With PET-MAD (a learned potential, unrelaxed), we obtain for indium incorporated in the film on the silicon site surrounded by 6 titanium and 1 silicon atoms (site 13) in sample 8 of silicon contacted with amorphous Ti0.50Si0.50 a segregation energy E_seg from the bulk of 0.286 eV.
Calculations on Sn-doped a-Ti0.50Si0.50/Si contact sample 7 (dopant on Si site 1, layer 1, coordination: 3 Ti + 3 Si) with r2SCAN (VASP, relaxed) yield a segregation energy E_seg from the bulk of -0.457 eV, an electron barrier height shift of -0.037 eV and a volume expansion caused by the dopant of 8.11 Å3.